Calculated properties

| Crystal | Symmetry | Case | Method | Remark | Formation energy [eV] |
|---|---|---|---|---|---|
| Ir₂PdSi₂ | P4/mbm | neutral Si vacancy defect (Vac_{Si}), 40-site supercell, all Δμ = 0 relative to the elemental phases | DFT (PBEsol) | - | 2.51 |
| AlAu | P4/nmm | neutral interstitial C (Cᵢ), Al-rich environment, 32 atoms per supercell | N12 | doubtful: it includes the strain energy of another functional's geometry | 3.08 |
| CoSbZn | F4̄3m | neutral Co vacancy defect (Vac_{Co}), 24-site supercell, all Δμ = 0 relative to the elemental phases | MACE-MPA-0 (machine-learned potential) | - | -0.09 |
| C₈HfTa₇ | P2/m | neutral Hf-on-Ta antisite defect (Hf_{Ta}) (site 1 of 5), 32-site supercell, all Δμ = 0 relative to the elemental phases | PET-OMat-S (machine-learned potential) | - | -0.96 |
| Cd₂HgTe₃ | C2 | neutral Te vacancy defect (Vac_{Te}) (4-fold site), 24-site supercell, all Δμ = 0 relative to the elemental phases | HSE06 hybrid DFT | doubtful: it includes the strain energy of another functional's geometry | 1.69 |
| CdK₂O₄Pb | P2/m | neutral interstitial Xe (Xeᵢ), 32-site supercell, all Δμ = 0 relative to the elemental phases | AM05 | doubtful: it includes the strain energy of another functional's geometry | 5.57 |
| filled skutterudite Ge₁₂LaPt₄ | - | neutral Pt self-interstitial (Ptᵢ), 34-site supercell, all Δμ = 0 relative to the elemental phases | MACE-MPA-0 (machine-learned potential) | - | 0.55 |
| Cu₂O₈Ti₃ | C2/m | neutral Ti vacancy defect (Vac_{Ti}) (site 1 of 2), 26-site supercell, all Δμ = 0 relative to the elemental phases | r2SCAN meta-GGA | not the ground state | 12.61 |
| OTi₃Zn | Cmcm | neutral Ti vacancy defect (Vac_{Ti}) (site 1 of 2), 30-site supercell, all Δμ = 0 relative to the elemental phases | PET-OMat-S (machine-learned potential) | - | 2.09 |
| ordered Sc₀.₈₇₅Al₀.₁₂₅N | P2/m | neutral Sc vacancy defect (Vac_{Sc}) (site 3 of 5), 32-site supercell, all Δμ = 0 relative to the elemental phases | r2SCAN meta-GGA | - | 10.36 |
| Cu₂OTi₃ | P4₁32 | neutral Cu vacancy defect (Vac_{Cu}), 24-site supercell, all Δμ = 0 relative to the elemental phases | DFT (PBEsol) | - | 2.27 |
| Cd₂MgS₇Zn₄ | Cm | neutral S vacancy defect (Vac_{S}) (site 6 of 7), 28-site supercell, all Δμ = 0 relative to the elemental phases | HSE06 hybrid DFT | - | 3.17 |
| Ta3W2Fe | P4/mmm | neutral W vacancy, 24-atom cell, from the pure elements | r2SCAN meta-GGA | - | 3.06 |
| ordered ZrSnS₃.₅Se₀.₅ | Pm | neutral Zr self-interstitial (Zrᵢ), 24-site supercell, all Δμ = 0 relative to the elemental phases | r2SCAN+rVV10 | doubtful: it includes the strain energy of another functional's geometry | -3.38 |
| CaS₄Sn₂ | Ama2 | neutral S vacancy defect (Vac_{S}) (2-fold site), 28-site supercell, all Δμ = 0 relative to the elemental phases | r2SCAN+SOC | - | 0.73 |
| ordered ZnSe₀.₂₅Te₀.₇₅ | Pmm2 | neutral Te vacancy defect (Vac_{Te}) (site 2 of 2), 32-site supercell, all Δμ = 0 relative to the elemental phases | HSE06 hybrid DFT | - | 3.28 |
| Al₂C₃N₃Zr₈ | P3̄m1 | neutral N vacancy defect (Vac_{N}) (site 1 of 2), 48-site supercell, all Δμ = 0 relative to the elemental phases | HSE06 hybrid DFT | doubtful: it includes the strain energy of another functional's geometry | 3.37 |
| Ni₇Pd | Fm3̄m | neutral Pd-on-Ni antisite defect (Pd_{Ni}) (next to 12 Ni), Ni-rich environment, 32 atoms per supercell | r2SCAN meta-GGA | - | -0.31 |
| RbCuCl3 | C2/c | neutral Li interstitial, 40-atom cell, from the pure elements | r2SCAN+D3(BJ) | doubtful: the cell, or its vacuum, may be too small for this result | -2.80 |
| AlLi₂Se₄Tl | I4̄ | neutral Li vacancy defect (Vac_{Li}) (site 2 of 2), 32-site supercell, all Δμ = 0 relative to the elemental phases | SOGGA | doubtful: it includes the strain energy of another functional's geometry | 3.25 |
| ordered ZnSe₀.₅Te₀.₅ | P3m1 | neutral Te-on-Se antisite defect (Te_{Se}), 36-site supercell, all Δμ = 0 relative to the elemental phases | r2SCAN meta-GGA | - | 0.49 |
| LaRu₂Si₂Sr | P4mm | neutral Ru vacancy defect (Vac_{Ru}), 24-site supercell, all Δμ = 0 relative to the elemental phases | r2SCAN meta-GGA | - | 2.35 |
| MgPb₄Se₅ | C2/m | neutral Se-on-Pb antisite defect (Se_{Pb}) (site 1 of 2), 30-site supercell, all Δμ = 0 relative to the elemental phases | DFT (PBEsol) | doubtful: this method may have relaxed the cell to another structure than the given one | 2.18 |
| Co₃Te₄ | R3̄m | neutral Te vacancy defect (Vac_{Te}) (site 2 of 2), Co-rich environment, 28 atoms per supercell | rVV10 | - | 1.56 |